We ran DFT (PBEsol) on YSc2In2N5 (#44) and found that its theoretical electronic band gap is 0.94 eV.
We ran RPBE on silicon dioxide (#56) ((100) biaxial strain, ε = -0.8%) and found that its theoretical electronic band gap is 5.90 eV. When unstrained SiO2 (phase not stated) is measured, the band gap is 9.0 eV (indirect).
When rock salt sodium fluoride (#225) is calculated with DFT (PBE), the theoretical electronic band gap is 6.06 eV. When it is measured, the band gap is 11.5 eV.
When CsCdAs3O6 (#146) is calculated with r2SCAN+D3(BJ), the theoretical electronic band gap is 3.05 eV.
We ran DFT (PBE) on CoNi3Si8 (#166) (+1.12% shear deformation between [1-100] and [11-20]) and found that its theoretical electronic band gap is 0.00 eV.
When ordered BiIn0.5Ga0.5O3 (#187) (under 6 GPa) is calculated with DFT (PBE), the theoretical electronic band gap is 1.30 eV.
When a sheet of InOCl is calculated with WC, the theoretical electronic band gap is 2.75 eV.
We ran DFT (PBEsol) on ordered HgS0.25Se0.5Te0.25 (#8) (remark: doubtful: the gap is so narrow that the bands may be crossed or inverted) and found that its theoretical electronic band gap is 0.03 eV.